Calculated properties

Within HSE, a native Ag interstitial (Ag(i)) in AgLa3O6 (P2/m, no. 10) (remark: further charges may be stable) is found to have a transition level above valence band (+3/+2) of 0.60 eV, a transition level below conduction band (+3/+2) of 1.87 eV, a transition level above valence band (+2/+1) of 1.07 eV, a transition level below conduction band (+2/+1) of 1.40 eV, a transition level above valence band (+1/-1) of 1.52 eV and a transition level below conduction band (+1/-1) of 0.95 eV.
Within DD-RSH-CAM, interstitial Mo (Mo(i)) in Dy2O3 (Ia-3, no. 206) (remark: further charges may be stable; 4f levels left out) is found to have a transition level above valence band (+3/+2) of 4.08 eV, a transition level below conduction band (+3/+2) of 2.83 eV, a transition level above valence band (+2/+1) of 4.33 eV, a transition level below conduction band (+2/+1) of 2.58 eV, a transition level above valence band (+1/0) of 5.40 eV and a transition level below conduction band (+1/0) of 1.51 eV.
A N atom occupying a Te lattice site (N(Te)) in In2ZnTeSe3 (P1, no. 1) was studied in r²SCAN+rVV10 with HSE06 band edges (remark: further charges may be stable), where its transition level above valence band (0/-1) equals 0.54 eV and its transition level below conduction band (0/-1) equals 1.12 eV.
Within DD-RSH-CAM, a Mg atom occupying an Al lattice site (Mg(Al)) in CH10AlFN2O6P2 (Cmcm, no. 63) (remark: further charges may be stable) is found to have a transition level above valence band (0/-1) of 2.80 eV and a transition level below conduction band (0/-1) of 7.31 eV.
An O atom occupying a Sb lattice site (O(Sb)) in BiAl2Sb (I-42d, no. 122) was studied in r²SCAN+rVV10 with HSE06 band edges, where its transition level above valence band (+1/-1) equals 0.42 eV and its transition level below conduction band (+1/-1) equals 0.84 eV.
Interstitial As in InGa3As4 (P-43m) was studied in r²SCAN+rVV10 with HSE06 band edges, where its transition level above valence band (+1/0) equals 0.99 eV and its transition level below conduction band (+1/0) equals 0.01 eV.
Within r²SCAN with HSE06 band edges, interstitial H (H(i)) in VK3O3S (P21/m, no. 11) is found to have a transition level above valence band (+1/0) of 2.64 eV, a transition level below conduction band (+1/0) of 1.70 eV, a transition level above valence band (0/-1) of 3.83 eV and a transition level below conduction band (0/-1) of 0.51 eV.
Within r²SCAN with HSE06 band edges, a F atom occupying an O lattice site (F(O)) in Bi2Se3O10 (C2/c, no. 15) (at (0.21, 0.4, 0.02), Wyckoff 8f) is found to have a transition level above valence band (+1/0) of 2.33 eV, a transition level below conduction band (+1/0) of 2.66 eV, a transition level above valence band (0/-1) of 3.04 eV and a transition level below conduction band (0/-1) of 1.95 eV.
A Li atom occupying a Ca lattice site (Li(Ca)) in ordered Sr0.75Ca0.25HfO3 (Pm, no. 6) was studied in HSE, where its transition level above valence band (+1/-1) equals 0.85 eV and its transition level below conduction band (+1/-1) equals 5.05 eV.
Interstitial H (H(i)) in InTaP2O12S (Cc, no. 9) was studied in r²SCAN with HSE06 band edges, where its transition level above valence band (+1/0) equals 3.69 eV and its transition level below conduction band (+1/0) equals 1.35 eV.
A Mn atom occupying a Sc lattice site (Mn(Sc)) in Sc2S3 (Fddd, no. 70) (Wyckoff site 16g, x = 0.12, y = 0.12, z = 0.04) was studied in HSE, where its transition level above valence band (+1/0) equals 0.39 eV, its transition level below conduction band (+1/0) equals 1.61 eV, its transition level above valence band (0/-1) equals 0.92 eV and its transition level below conduction band (0/-1) equals 1.07 eV.
Interstitial H (H(i)) in zinc-blende GaAs (F-43m, no. 216) was studied in r²SCAN with HSE06 band edges, where its transition level above valence band (+1/-1) equals 0.83 eV and its transition level below conduction band (+1/-1) equals 0.53 eV.
Within PBE0, Cl on O's site next to a vacancy of O in alpha-Al2O3 (R-3c) (remark: the host may rearrange around Cl_O–v_O(-1)) is found to have a transition level above valence band (0/-1) of 7.45 eV.
An Al atom occupying a Si lattice site (Al(Si)) in SiSe2 (P21/c, no. 14) (4e Wyckoff site, (x, y, z) = (0.36, 0.2, 0.36)) was studied in HSE (remark: further charges may be stable), where its transition level above valence band (0/-1) equals 0.60 eV and its transition level below conduction band (0/-1) equals 2.64 eV.
Within r²SCAN with HSE06 band edges, a Zr atom occupying a Sc lattice site (Zr(Sc)) in GaScCu2O4 (P-3m1, no. 164) is found to have a transition level above valence band (+1/0) of 2.46 eV and a transition level below conduction band (+1/0) of 0.06 eV.
A Sn atom occupying an As lattice site (Sn(As)) in IrRhTi2As2 (Pm, no. 6) (Wyck. 1b, frac. coords. 0.62 0.5 0.38) was studied in HSE, where its transition level above valence band (0/-1) equals 0.02 eV and its transition level below conduction band (0/-1) equals 1.71 eV.
A vacancy–S defect pair (V(B)–S(N)) in c-BN was studied in PBE0 (remark: S_N–v_B(0) has rearranged away from the named sites), where its transition level above valence band (+1/0) equals 1.14 eV and its transition level above valence band (0/-1) equals 2.93 eV.
Within r²SCAN, a vacancy–Mg defect pair (V(O)–Mg(Ga)) in beta-Ga2O3 is found to have a transition level above valence band (+1/-1) of 2.07 eV.
Within r²SCAN with HSE06 band edges, a F atom occupying an O lattice site (F(O)) in SrGeTeO6 (P312, no. 149) is found to have a transition level above valence band (+1/0) of 3.88 eV, a transition level below conduction band (+1/0) of 1.25 eV, a transition level above valence band (0/-1) of 3.89 eV and a transition level below conduction band (0/-1) of 1.24 eV.
Li on Be's site in BeSnAsP (I212121) was studied in r²SCAN with HSE06 band edges, where its transition level above valence band (0/-1) equals 0.03 eV and its transition level below conduction band (0/-1) equals 1.35 eV.
Within HSE, a Cl atom occupying an O lattice site (Cl(O)) in wolframite-type NbScO4 (Wyckoff site 4g, x = 0.24, y = 0.11, z = 0.59) (remark: further charges may be stable) is found to have a transition level above valence band (+1/0) of 4.11 eV, a transition level below conduction band (+1/0) of 1.10 eV, a transition level above valence band (0/-1) of 4.24 eV and a transition level below conduction band (0/-1) of 0.97 eV.
Within r²SCAN with HSE06 band edges, a Na antisite on the Zn site (Na(Zn)) in ZnNaPO4 (P21/c, no. 14) (remark: further charges may be stable) is found to have a transition level above valence band (0/-1) of 1.93 eV and a transition level below conduction band (0/-1) of 3.94 eV.
Within HSE, a Sc–In defect pair (Sc(Hf)–In(Hf)) in monoclinic HfO2 (remark: the host may rearrange around In_Hf–Sc_Hf(+1)) is found to have a transition level above valence band (+1/0) of 0.37 eV and a transition level below conduction band (+1/0) of 5.32 eV.
Within HSE, a native Y interstitial (Y(i)) in Y6TeO12 (R-3, no. 148) is found to have a transition level above valence band (+3/+1) of 2.43 eV and a transition level below conduction band (+3/+1) of 2.32 eV.
Within HSE, a N atom occupying an O lattice site (N(O)) in LiGeBO4 (I-4, no. 82) is found to have a transition level above valence band (+3/+2) of 0.34 eV, a transition level below conduction band (+3/+2) of 6.44 eV, a transition level above valence band (+2/+1) of 0.83 eV, a transition level below conduction band (+2/+1) of 5.96 eV, a transition level above valence band (+1/0) of 1.54 eV and a transition level below conduction band (+1/0) of 5.24 eV.
Within r²SCAN with HSE06 band edges, a Te monovacancy (V(Te)) in WBaTeO5F2 (P21/c, no. 14) (remark: further charges may be stable) is found to have a transition level above valence band (-3/-4) of 2.85 eV and a transition level below conduction band (-3/-4) of 1.68 eV.
Interstitial H (H(i)) in ordered MoSe0.5S1.5 (P3m1, no. 156) was studied in r²SCAN+rVV10 with HSE06 band edges, where its transition level above valence band (+1/0) equals 1.10 eV and its transition level below conduction band (+1/0) equals 0.07 eV.
A Nb atom occupying a W lattice site (Nb(W)) in 2H-WTe2 (P63/mmc, no. 194) was studied in r²SCAN+rVV10 with HSE06 band edges (remark: further charges may be stable), where its transition level above valence band (0/-1) equals 0.07 eV and its transition level below conduction band (0/-1) equals 1.17 eV.
Within HSE, a N atom occupying an O lattice site (N(O)) in La2O6S (C2/c, no. 15) (at (0.09, 0.37, 0.79), Wyckoff 8f) is found to have a transition level above valence band (+3/+2) of 1.21 eV, a transition level below conduction band (+3/+2) of 5.58 eV, a transition level above valence band (0/-1) of 1.88 eV and a transition level below conduction band (0/-1) of 4.91 eV.
Within r²SCAN+rVV10 with HSE06 band edges, substitutional Sm on the Ag site in AgCu2TaSe4 (P-42m, #111) (remark: 4f levels left out) is found to have a transition level above valence band (+2/+1) of 0.77 eV, a transition level below conduction band (+2/+1) of 1.54 eV, a transition level above valence band (+1/0) of 1.54 eV, a transition level below conduction band (+1/0) of 0.77 eV, a transition level above valence band (0/-1) of 2.16 eV and a transition level below conduction band (0/-1) of 0.15 eV.
Within DD-RSH-CAM, a P atom occupying a C lattice site (P(C)) in 2H-SiC (P63mc, no. 186) (remark: further charges may be stable) is found to have a transition level above valence band (+1/0) of 3.39 eV and a transition level below conduction band (+1/0) of 0.05 eV. Experimentally, SiC (4H, P63mc) has a defect level below the conduction band of 60 meV (for P, donor, hexagonal site). Experimentally, SiC (6H, P63mc) has a defect level below the conduction band of 0.085 eV (for P, donor).
A Li atom occupying a Sr lattice site (Li(Sr)) in Be2SrN2 (I4/mcm, no. 140) was studied in DD-RSH-CAM (remark: further charges may be stable), where its transition level above valence band (0/-1) equals 0.89 eV and its transition level below conduction band (0/-1) equals 2.95 eV.